- orthorhombic cesium thiocyanate in Pnma: r²SCAN+rVV10 VB1–VB2 splitting 0.00 eV
- CuInZrS3 in P21/m: r2SCAN meta-GGA VB1–VB2 splitting 0.07 eV